crystal, space group, system, theory, remark, result
cubic Ge, Fd-3m, "phosphorus replacing germanium at the intrinsic stacking fault on the (111) plane, q = +1, with respect to the same defect in the bulk", r2SCAN (VASP), not checked against measurements, site energy at 0.4 Å from the fault center (hexagonal stacking) -0.024 eV; site energy at 2.9 Å from the fault center (hexagonal stacking) -0.003 eV; site energy at 3.7 Å from the fault center (cubic stacking) -0.017 eV; site energy at 10.3 Å from the fault center (cubic stacking) 0.001 eV
hexagonal SiC, P6_3mc, "sulfur substituting for silicon at a double Shockley-type stacking fault on (0001), (6,2) in Zhdanov notation,, polytype 4H, Zhdanov sequence running towards the Si face, q = 0, referenced to its cubic (k) site in the bulk", PBEsol on rescaled r2SCAN geometries (VASP), not checked against measurements; a lower structure may be missing, "site energy at 0.9 Å from the fault center toward the anion face (cubic stacking) -0.158 eV; E_seg (cubic stacking, 1.6 Å from the fault midplane toward the cation face) -0.165 eV; E_seg (cubic stacking, 4.1 Å from the fault midplane toward the cation face) -0.156 eV"
GaAs, F-43m, "Ge on Ga's site at the extrinsic stacking fault on (111), charge +1, relative to its site in the bulk on the polar fault's lower-energy side", HSE06 on r2SCAN geometries (VASP), not checked against measurements; uncertain by about 0.005 eV from the potential step across the fault, "site energy at 1.2 Å from the fault center toward the anion face (cubic stacking) -0.004 eV; site energy ΔE in a hexagonal (h) stacking environment, 2.0 Å from the centre of the planar defect towards the cation-terminated face -0.005 eV; E_seg (cubic stacking, 5.3 Å from the fault midplane toward the cation face) -0.007 eV"
AlP, F-43m, "Te on P's site at the intrinsic stacking fault on (111), charge +1, relative to its site in the bulk on the polar fault's lower-energy side", PBEsol on rescaled r2SCAN geometries (VASP), not checked against measurements; uncertain by about 0.005 eV from the potential step across the fault, "E_site (hexagonal stacking, 0.4 Å from the fault midplane toward the anion face) 0.037 eV; site energy ΔE in a hexagonal (h) stacking environment, 2.8 Å from the centre of the planar defect towards the cation-terminated face -0.003 eV; E_seg (cubic stacking, 5.9 Å from the fault midplane toward the cation face) -0.013 eV"
hexagonal Si, P6_3/mmc, "interstitial He at the I3 (T2) stacking fault on (0001), charge q = 0, vs. its ground-state bulk site", r2SCAN (VASP), not checked against measurements, relative energy of the site adjacent to 6 silicon atoms at a distance of 0.0 Å from the middle of the fault -0.003 eV; relative energy of the site adjacent to 4 silicon atoms at a distance of 2.8 Å from the middle of the fault 0.356 eV; relative energy of the site adjacent to 6 silicon atoms at a distance of 15.8 Å from the middle of the fault 0.000 eV